First-principles data

When a freestanding (112)-oriented tetragonal ZrO₂ (P42/nmc) thin film with a thickness of 8 cation layers (indexed on a 3.6 × 3.6 × 5.2 Å cell, with 5 H2O taken up on each face per 37 Å² cell) is calculated with r2SCAN on r2SCAN+rVV10 geometries (remark: not checked against measurements), the energy of the parent bulk crystal relative to the bulk monoclinic (P21/c) phase is 79.8 meV per cation. When an unsupported 6-cation-layer (001) slab cleaved from ferroelectric o-Hf₀.₅Zr₀.₅O₂ (Pca21) (polar axis c, Hf and Zr in alternate planes, with 1 H2O taken up on each face per 26 Å² cell, faces named by its polarization as cut) is calculated with r2SCAN on r2SCAN+rVV10 geometries (remark: not checked against measurements), the energy of the parent bulk crystal relative to the bulk monoclinic (P21/c) phase is 55.3 meV per cation. When an unsupported 8-cation-layer (011) slab cleaved from ferroelectric o-HfO₂ (Pca21) (polar axis c, 1×2 cell, with 3 × (OH⁻ added on the positive face and H⁺ added on the negative face) per 74 Å² cell) is calculated with one-shot HSE06 on r2SCAN+rVV10 orbitals and geometries (remark: not checked against measurements), the energy of the parent bulk crystal relative to the bulk monoclinic (P21/c) phase is 71.9 meV per cation.